GGA-PBEsol gives SrLa4Ti4O15 (space group P321) a static permittivity of 80.2. In the lab, SrLa4Ti4O15 (phase not stated) shows a static permittivity of 43.7 (ceramic, at microwave frequencies). r2SCAN+rVV10 predicts that MgSb₂O₆ (space group P4₂/mnm) has a static permittivity of 9.9. r²SCAN gives francium yttrium actinium sulfide (Fr₂YAcS₄) (space group R3̄m) a static permittivity of 12.6. r²SCAN gives Mg₂SiTe₄ (space group Pnma) a static permittivity of 12.0.